Crystal & Space group & Functional & Remark & Result \\
\hline
AgPS & Pnma & HSE & - & computed E_g (direct) 1.08 eV \\
Be2CaN2 & I4/mcm & r2SCAN+rVV10 & - & crystal density 2.75 g/cm^3; decomposition energy (negative if stable) -91 meV per atom; E_coh per atom 5.23 eV per atom \\
L21 MnNi2Si & - & r²SCAN & - & attenuation length at a wavelength of 30.4 nm from time-dependent DFT 17.4 nm; attenuation length at a wavelength of 58.4 nm from time-dependent DFT 9.7 nm; TDDFT reflectance at 30.4 nm 0.90 %; TDDFT reflectance at 58.4 nm 16.4 % \\
ordered In0.875Ga0.125Sb & F-43m & r2SCAN+rVV10 & - & crystal density 5.66 g/cm^3; decomposition energy (negative if stable) 7 meV per atom; E_coh per atom 2.94 eV per atom; density of states at the Fermi level 0.00 per eV per atom \\
PdPt4 & Immm & r2SCAN, intrinsic part, bands filled at 300 K & without its moments & r²SCAN intrinsic SHC for a spin current polarized along its flow direction 668 ħ/e S/cm; spin-Hall conductivity (SHC) at the r²SCAN level 1856 ħ/e S/cm \\
NiO6Sb2Tc & C2/c & Boltzmann equation in r2SCAN+U & - & wave-like tunneling fraction of the lattice thermal conductivity at 300 K from the Boltzmann transport equation with r2SCAN+U 7.91 %; mean phonon Γ/ω at 300 K (r2SCAN+U BTE) 2.04 % \\
DyCuSn & P63mc & r2SCAN, from the optical spectrum & - & plasma frequency ω_p of the free electrons 2.01 eV \\
Ge2LaPdRh & P4/nmm & linear response in PBEsol & - & electron-phonon coupling constant 0.76 \\